First-principles data

| formula | system | theory | remark | result |
|---|---|---|---|---|
| amorphous InGaZnO4 of low density (5.53 g/cm³) | In atom (bonded to 6 O at 2.08 to 2.49 Å), defect-free, quenched sample 1 | HSE06 on r2SCAN geometries | such values missed their lab check, which had only other elements; a learned potential made the glass; the sign means little, as η is near 1 | ¹¹⁵In NQCC (C_Q) -147 MHz |
| InMe3 adsorbed on fluorinated anatase TiO2(101), with 5.2 terminal F and 5.2 bridging F per nm² | coverage 0.86 per nm², reacted: split into InCH3 (on F and O) and C2H6 (unbound), 2 In-C bonds opened and 1 C-C bond formed | r2SCAN+rVV10 | not checked against measurements; electrons probably enter the slab's conduction band, so it's sensitive to the cell and method; other products may be lower | E_ads for reactive adsorption from the gas phase (negative if exothermic) -2.65 eV |